{"formula": "gas-phase dissociative ionization e⁻ + RhCp(chd) → RhCp⁺ + chd + 2 e⁻", "case": "chd: 1,3-cyclohexadiene", "xc": "PBE0-D3(BJ)//ωB97X-D3(BJ)", "remark": "not checked against measurements", "thermochemical threshold energy at 0 K [eV]": 9.88}
{"formula": "Cl-loss channel forming SiF2⁻ in DEA to gaseous SiF2Cl", "xc": "PBE0-D3(BJ)//ωB97X-D3(BJ)", "remark": "not checked against measurements", "thermochemical threshold energy at 0 K [eV]": 2.35}
{"formula": "gas-phase dissociative electron attachment e⁻ + InCl2(NMe3) → InCl2⁻ + NMe3", "xc": "PBE0-D3(BJ)//ωB97X-D3(BJ)", "remark": "not checked against measurements", "thermochemical threshold energy at 0 K [eV]": -2.11}
{"formula": "Cl-loss channel forming CBr2⁻ in DEA to gaseous CClBr2", "xc": "B2GP-PLYP-D3(BJ)//ωB97X-D3(BJ)", "remark": "not checked against measurements", "thermochemical threshold energy at 0 K [eV]": 1.02}